DFT results

Crystal & Symmetry & Case & expt. & Method & Remark & Calculated bandgap energy [eV] \\
\hline
LaYRh6Sn4 & P6/mmm & - & - & WC & - & 0.00 \\
cubic SrF2 & Fm-3m & at 2 GPa & - & PBE & - & 6.94 \\
ordered Mg$_{0.5}$Zn$_{0.5}$O & No. 12 & -3.6% strain along [100], no Poisson relaxation & Mg0.5Zn0.5O (alloy): band gap 4.5 eV (film) & HSE06@PBE & - & 4.29 \\
open-framework Si (Si24) & No. 63 & - & band gap 1.3 eV (open-framework Si24, quasidirect) & HSE06 & - & 1.09 \\
CaCH$_2$Se$_3$Cl & No. 12 & - & - & BLYP & - & 0.00 \\
ordered SbP$_{1.25}$As$_{0.75}$Ga & No. 8 & - & - & PBE+D4 & - & 0.00 \\
Ge1 O4 Pb1 & No. 65 & - & - & PBE & doubtful: so small a gap may close between the k-points & 0.08 \\
Ge1 Pt1 Zr1 & No. 216 & - & - & PW91 & - & 1.19 \\
As1 Bi2 In5 P2 & No. 8 & - & - & r2SCAN & - & 0.00 \\
N3 O4 Sc3 Si2 & No. 119 & at p = 2.5 GPa & - & r2SCAN & - & 1.81 \\
Ge3 O12 Pb3 W1 & No. 146 & - & - & PBE0@PBE & - & 5.63 \\
Y$_2$CdS$_4$ thiospinel & - & at p = 1.5 GPa & - & r2SCAN & - & 1.56 \\
Fe3NiB2 & Cmcm & +2% biaxial strain in the (001) plane & - & r2SCAN & - & 0.00 \\
Ag1 Au1 Ba2 Bi2 & No. 187 & -3% strain along [0001], no Poisson relaxation & - & B3LYP & - & 0.00 \\
ordered HfSe$_{1.5}$S$_{0.5}$ & - & nanosheet & - & HSE06@PBE & - & 1.33 \\
Na4 O5 Te1 & No. 2 & -2.4% (100) biaxial strain & - & PBE0@PBE & - & 4.48 \\